{"formula": "Ca2Ni(CN2)N", "sg": "P4/mbm", "xc": "r2SCAN+rVV10", "net transport spin polarization along the majority-spin direction [%]": 0.0, "√⟨v_F²⟩ [10⁵ m/s]": 5.53, "smallest principal plasma frequency [eV]": 0.34, "resistivity × mean free path (ρλ) [10⁻¹⁶ Ω m²]": 50.9, "best-axis resistivity scaling figure of merit ρ_0 × λ [10⁻¹⁶ Ω m²]": 17.2, "ω_p,max [eV]": 4.01}
{"formula": "YCd2In", "sg": "No. 225", "xc": "DFT (r2SCAN)", "net transport spin polarization along the majority-spin direction [%]": 0.0}
{"formula": "LuRhC2", "sg": "No. 38", "xc": "r2SCAN+rVV10", "net transport spin polarization along the majority-spin direction [%]": 0.0, "√⟨v_F²⟩ [10⁵ m/s]": 4.69, "smallest principal plasma frequency [eV]": 2.10, "resistivity × mean free path (ρλ) [10⁻¹⁶ Ω m²]": 27.8, "best-axis resistivity scaling figure of merit ρ_0 × λ [10⁻¹⁶ Ω m²]": 15.1, "resistivity–mean free path product along the least favorable axis [10⁻¹⁶ Ω m²]": 53.7}
{"formula": "CsRh3S6", "sg": "No. 162", "xc": "DFT (r2SCAN)", "net transport spin polarization along the majority-spin direction [%]": 0.0, "ħω_p (largest principal component) [eV]": 1.90, "resistivity × mean free path (ρλ) [10⁻¹⁶ Ω m²]": 38.2, "best-axis resistivity scaling figure of merit ρ_0 × λ [10⁻¹⁶ Ω m²]": 25.5, "√⟨v_F²⟩ [10⁵ m/s]": 1.74}
{"formula": "Rh2Cd5", "sg": "No. 55", "xc": "DFT (r2SCAN)", "net transport spin polarization along the majority-spin direction [%]": 0.0, "smallest principal plasma frequency [eV]": 2.42, "ħω_p (largest principal component) [eV]": 5.53, "resistivity × mean free path (ρλ) [10⁻¹⁶ Ω m²]": 19.4, "best-axis resistivity scaling figure of merit ρ_0 × λ [10⁻¹⁶ Ω m²]": 11.1, "resistivity–mean free path product along the least favorable axis [10⁻¹⁶ Ω m²]": 37.4}
{"formula": "PbTaS2", "sg": "No. 194", "xc": "DFT (r2SCAN)", "net transport spin polarization along the majority-spin direction [%]": 0.0}
{"formula": "SrAu2Ga5", "sg": "No. 99", "xc": "r2SCAN+rVV10", "net transport spin polarization along the majority-spin direction [%]": 0.0, "√⟨v_F²⟩ [10⁵ m/s]": 8.48, "smallest principal plasma frequency [eV]": 3.81, "resistivity × mean free path (ρλ) [10⁻¹⁶ Ω m²]": 14.2, "best-axis resistivity scaling figure of merit ρ_0 × λ [10⁻¹⁶ Ω m²]": 11.5, "resistivity–mean free path product along the least favorable axis [10⁻¹⁶ Ω m²]": 26.3}
{"formula": "Ba3Ca2Ge3", "sg": "I-42m", "xc": "DFT (r2SCAN)", "net transport spin polarization along the majority-spin direction [%]": 0.0, "smallest principal plasma frequency [eV]": 0.42, "ħω_p (largest principal component) [eV]": 2.22, "resistivity × mean free path (ρλ) [10⁻¹⁶ Ω m²]": 55.7, "best-axis resistivity scaling figure of merit ρ_0 × λ [10⁻¹⁶ Ω m²]": 38.0, "resistivity–mean free path product along the least favorable axis [10⁻¹⁶ Ω m²]": 831.8}